DFT results

beta-silicon carbide, Cl replacing C, 3C phase, S = 1/2 center with net charge +2 e, local symmetry close to Td by HSE06 hybrid DFT (remark: the cell is far too small for this state) → net spin on all the C atoms 0.19 electrons, net spin on all the Cl atoms 0.01 electrons, net spin on all the Si atoms 0.80 electrons